K3IBrCl [#11]
functional: r2SCAN+rVV10
3p orbital population per Cl atom (occupied states): 5.8
occupied Cl 3p band center relative to the valence band maximum: -1.11 eV

Co10GeB3 [#225]
functional: DFT-r2SCAN
3d orbital population per Co atom (occupied states): 7.8
normalized first moment of the occupied Co 3d projected density of states about E_F: -2.56 eV
4s orbital population per Ge atom (occupied states): 1.4
normalized first moment of the occupied Ge 4s projected density of states about E_F: -9.81 eV
4p orbital population per Ge atom (occupied states): 3.1
normalized first moment of the occupied Ge 4p projected density of states about E_F: -4.67 eV